{"formula": "Ti3Pt3Ge2Si", "sg": "Imm2", "case": "(100) surface, 8.3 Å film", "xc": "DFT (r2SCAN)", "surface energy [J/m²]": 2.2}
{"formula": "Ba2SrNBi", "sg": "P2/m", "case": "Ge substituting for Bi, 1 in 6", "xc": "hybrid DFT (HSE06)", "remark": "doubtful", "net spin moment of the cell [μB]": 0.250, "largest spin moment on one atom [μB]": 0.081}
{"formula": "LaRuNAs", "sg": "P4/nmm, #129", "case": "neutral La_i, supercell size: 32 atoms, reference: pure elements", "xc": "hybrid DFT (HSE06)", "remark": "doubtful: it includes the strain energy of another functional's geometry", "formation energy [eV]": 2.9}
{"formula": "Ca5Pb3", "sg": "P63/mcm", "case": "(10-11) surface, 10.4 Å film", "xc": "hybrid DFT (HSE06)", "electron affinity [eV]": 2.8}
{"formula": "Cu4AlGa3O8", "sg": "C2/m, #12", "xc": "SevenNet-l3i5 (machine-learned potential)", "bulk modulus [GPa]": 157}
{"formula": "CoGa5", "sg": "I4/mcm, #140", "case": "Cd_Ga (2-fold site), substitution level 1/20", "xc": "PET-MAD-S 1.6 (machine-learned potential)", "substitution energy [eV]": 1.0}
{"formula": "Sc4TiAl3", "sg": "P4/mmm", "case": "neutral Ti-on-Al antisite (site 1 of 3), 32-atom cell, from the pure elements", "xc": "hybrid DFT (HSE06)", "remark": "doubtful: it includes the strain energy of another functional's geometry", "formation energy [eV]": 1.9}
{"formula": "(100) AuGaSe2 surface", "sg": "Pna2_1, #33", "case": "10.1 Å thick film", "xc": "TASK", "electron affinity [eV]": 4.3}
{"formula": "1T-tantalum(IV) telluride", "sg": "P-3m1, #164", "case": "2D sheet, N = 4 layers", "xc": "r2SCAN+D3(BJ)", "mean distance to the nearest neighbour [Å]": 2.788, "height between the outermost atoms [Å]": 24.32, "mean spacing of the layers [Å]": 6.904}
{"formula": "Cs2PbCl2At2", "sg": "I4/mmm, #139", "xc": "mBEEF", "remark": "doubtful: it includes the strain energy of another functional's geometry", "formation energy [eV per atom]": -1.7}
{"formula": "(001) SrCa2Te3 surface", "sg": "Immm, #71", "case": "20.4 Å thick film", "xc": "DFT-PBEsol", "surface energy [J/m²]": 0.7}
{"formula": "Ni4InSn6", "sg": "I-42m", "case": "(001) surface, 14.1 Å film", "xc": "hybrid DFT (HSE06)", "work function [eV]": 4.6}
{"formula": "(100) Mg2CdZn2Se5 surface", "sg": "I-4m2, #119", "case": "8.2 Å thick film", "xc": "HISS", "ionization energy [eV]": 6.7}
{"formula": "zinc metasilicate", "sg": "Ibam, #72", "case": "Se_O (site 1 of 3), substitution level 1/24", "xc": "r2SCAN0", "computed widest gap near the Fermi level [eV]": 5.617, "computed gap between filled and empty levels [eV]": 5.617}
{"formula": "(010) Cr5MnRh6 surface", "sg": "Cmmm, #65", "case": "16.9 Å thick film", "xc": "DFT (r2SCAN)", "remark": "not the ground state; doubtful", "work function [eV]": 4.7}
{"formula": "(010) TlCuTiTe3 surface", "sg": "P2_1/m, #11", "case": "7.8 Å thick film", "xc": "r2SCAN+SOC", "remark": "doubtful: it includes the strain energy of another functional's geometry", "surface energy [J/m²]": 0.3}